Simulation summary

orthorhombic Sr3Pt2Zn (space group Pnma) by DFT (PBEsol) → crystal density 7.41 g cm⁻³, energy above the convex hull of competing phases 15 meV/atom, density of states at the Fermi energy 0.43 per eV per atom
tetragonal Al2BiSb (space group I-42d) by r2SCAN+rVV10 → crystal density 5.24 g cm⁻³, energy above the convex hull of competing phases 14 meV/atom, energy of cohesion 3.31 eV/atom
cubic CeNiPb (space group F-43m) by r2SCAN meta-GGA → crystal density 9.73 g cm⁻³, energy above the convex hull of competing phases 3 meV/atom, energy of cohesion 4.32 eV/atom
Al2WO6 (space group P42/mnm) by r2SCAN+U → crystal density 6.40 g cm⁻³, energy above the convex hull of competing phases 4 meV/atom